Computed values

PBEsol+D3(BJ) run on Mg4ZnS2SeTe2 in Cm, No. 8 finished: ΔE_mix vs. Cm Zn5S2SeTe2 and Cm Mg5S2SeTe2 = 18.00 meV atom⁻¹